| compound | space group | lab value | theory | result |
|---|---|---|---|---|
| BeNa3O3 | #14 | - | HSE06 | largest absolute integrated magnetization in any O atomic sphere 0.43 Bohr magnetons |
| CrMnO3 | #2 | - | r2SCAN+U | average Bader charge of Mn 1.82 e; average Bader charge of Cr 1.88 e; average Bader charge of O -1.23 e |
| Zn3Pd2Ca | #63 | - | r²SCAN | average volume of calcium atoms by Bader partitioning 15.0 Å³; average volume of palladium atoms by Bader partitioning 21.5 Å³; average volume of zinc atoms by Bader partitioning 16.7 Å³ |
| NaRbGe2As2 | #156 | - | HSE06 | calculated Eg 0.84 eV |
| MnSb2O6 (manganese antimonate) | #150 | - | r2SCAN+U | ΔHf -1.79 eV per atom |
| Au4Sr3 | #71 | - | r²SCAN | volume per atom 28.1 Å^3/atom |
| BiPd9La2 | #123 | - | r²SCAN | reflectance at a wavelength of 450 nm 52 %; reflectance at a wavelength of 550 nm 50 %; reflectance at a wavelength of 633 nm 49 %; reflectance at a wavelength of 650 nm 48 % |
| BaSrPd4Ge2 | P-6m2 | - | r²SCAN | bulk modulus B 68 GPa |
| ZnNiCoTa | #216 | - | r²SCAN | CIE L* 78; a* coordinate in CIELAB color space 6; CIELAB yellow-blue coordinate b* 9; C* 11 |
| YLiRb2Br6 elpasolite | #225 | - | HSE06 | calculated lowest direct bandgap 5.28 eV; calculated band-gap energy (incl. SOC) 5.16 eV; calculated min. direct gap (incl. SOC) 5.16 eV |
| UNH | #166 | - | r²SCAN | 6d orbital population per U atom (occupied states) 1.9; DOS-weighted average of E − EF over occupied U 6d states -4.34 eV; 5f orbital population per U atom (occupied states) 2.8; DOS-weighted average of E − EF over occupied U 5f states -1.33 eV; 2p orbital population per N atom (occupied states) 3.7; DOS-weighted average of E − EF over occupied N 2p states -3.86 eV |
| TaZrO4 | #14 | - | r²SCAN | NN Ta–O separation 2.01 Å; NN Zr–O separation 2.09 Å |
| IrFe2Ba3O9 | #164 | - | r2SCAN+U | bulk modulus B 141 GPa |
| SnS2 (tin(IV) sulfide) | #72 | SnS2 (P-3m1): formation enthalpy = -167 kJ/mol, or -0.577 eV/atom (298 K) | r2SCAN+rVV10 | ΔHf -0.36 eV per atom |
| Ba7GeB6O18 | #148 | - | r²SCAN | C11 105 GPa; C12 40.5 GPa; C13 61.4 GPa; C33 143 GPa; C44 28.8 GPa; C14 0.5 GPa |
| Cu3SrBa | #156 | - | r2SCAN+rVV10 | 5p orbital population per Ba atom (occupied states) 6.0; DOS-weighted average of E − EF over occupied Ba 5p states -14.23 eV; 3d orbital population per Cu atom (occupied states) 9.8; DOS-weighted average of E − EF over occupied Cu 3d states -2.99 eV |